DFT results

| Compound | Symmetry | Functional | Bandgap calculated with spin–orbit coupling (SOC) [eV] | experimental value |
|---|---|---|---|---|
| Ba2PtCuZn6 | R-3m | r2SCAN | 0.00 | - |
| CmH2Br | R-3m | r²SCAN+rVV10 | 1.86 | - |
| La2Au3Sn6 | Cmcm | r2SCAN | 0.00 | band gap 0 eV (La2Zn3Ge6 type, a metal, no gap) |
| La4NTeSe2 | Cmcm | r²SCAN+rVV10 | 0.00 | - |